r2SCAN with HSE06 band edges run on SrLa2S2F4 in I4/mmm, H_i defect, in the growth that favours it most finished: formation energy at the VBM for charge state +1 = -0.14 eV
DFT-r2SCAN run on Ba2Au6AlGe in Immm finished: germanium electric field gradient (EFG) asymmetry parameter = 0.30
DFT-r2SCAN run on AgMgAsO4 in I-4 finished: √⟨u_c²⟩ of O at 298 K = 0.139 Å, root-mean-square displacement of oxygen perpendicular to the c axis at 298 K = 0.118 Å
DFT-r2SCAN run on V2Mn2Ga in I4mm (remark: may be wrong, to judge by measurements) finished: Curie temperature = 2380 K, magnetic ordering temperature in the mean-field approximation = 3420 K, θ_CW = -3870 K, bandwidth of spin-wave excitations = 865 meV, spin-wave stiffness coefficient = 6220 meV Å², exchange stiffness constant = 39 pJ/m
r2SCAN+U run on InW2O2F6 in Cm finished: N(E_F) = 0.06 per eV per atom, unrenormalised electronic heat capacity coefficient = 1.6 mJ/(mol K²), Fermi-level density of states g(E_F) in the presence of SOC = 0.07 per eV per atom
r2SCAN+rVV10 run on I41md NbAs(001) on P21 HfZrO4(001) [ferroelectric hafnia (100)] (remark: this method failed a lab check: work of separation) finished: W_sep = 1.61 J m⁻²
r2SCAN+U run on KNiGa2(PO4)3·2H2O in C2/c, at 300 K finished: Λ_median of heat-carrying phonons = 7.0 nm, median phonon group velocity (heat-carrying modes) = 2.4 km/s, median phonon lifetime (heat-carrying modes) = 2.9 ps
DFT-HSE06 run on ErIr3B2 in P6/mmm, conduction electrons finished: peak relaxation-time-normalized power factor at 300 K = 0.65 ×10¹⁰ W/(m K² s), peak relaxation-time-normalized power factor at 600 K = 2.9 ×10¹⁰ W/(m K² s), peak relaxation-time-normalized power factor at 900 K = 7.4 ×10¹⁰ W/(m K² s)